| Formula | Space group | System | Functional | Result | experiment |
|---|---|---|---|---|---|
| KNO2 | C2 | - | SevenNet-0+D3(BJ) (machine-learned potential) | G_H 5.54 GPa; Young's modulus (Voigt–Reuss–Hill average) 15.03 GPa; polycrystalline Poisson's ratio ν (Hill average) 0.356; longitudinal wave speed c_L in a polycrystal 3.629 km s⁻¹; polycrystalline shear wave velocity 1.716 km s⁻¹; θ_D from the mean sound velocity 216.3 K | - |
| hcp rubidium | - | - | PBEsol | bulk elastic modulus 3 GPa | Rb (Im-3m): bulk modulus 3 GPa |
| wurtz-stannite MnCu2SiS4 | - | - | HSE06 | lowest zone-center optical phonon frequency (negative if imaginary) 59.89 cm-1 | - |
| monoclinic hafnium molybdenum tin sulfide (HfMoSn2S8) | C2/m | - | PET-OMat-S (machine-learned potential) | lowest zone-center optical phonon frequency (negative if imaginary) -25.90 cm-1 | - |
| orthorhombic titanium monotelluride | Pnma | - | r2SCAN | E_form -0.8 eV per atom | - |
| orthorhombic intermetallic ZrRuGa | Imma | - | PBEsol | longitudinal wave speed c_L in a polycrystal 5.491 km s⁻¹; polycrystalline shear wave velocity 2.748 km s⁻¹; θ_D from the mean sound velocity 363.2 K | - |
| tetragonal intermetallic Pt2CuAg5 | I4/mmm | - | EAM (force field) | bulk elastic modulus 148 GPa | - |
| orthorhombic intermetallic NiAuIn | Imma | +1% uniaxial strain along [010] | HSE06 | DOS near E_F (about ±0.2 eV) 0.327 states/eV per atom; strain energy 0.399 meV/atom; applied uniaxial stress (σ > 0 for tension) 0.735 GPa | - |